{"compound": "Mo(110)-(2×1)-O (θ = 1/2, 3-fold hollow sites)", "system": "surface Mo atom (bonded to 2 O and 10 Mo, and to Cl of the adsorbate; 1.1 Å below the adsorbate-free surface's top heavy atom) beside reacted SiMe3Cl (split into C3H9Si (on O) and Cl (on Mo)), surface coverage 0.89 nm⁻²", "method": "r2SCAN on r2SCAN+rVV10 geometries", "remark": "other products may be lower", "Bader charge of Mo (ground state) [e]": 0.72, "Bader charge of Mo (with the core hole, counting its charge) [e]": 0.26}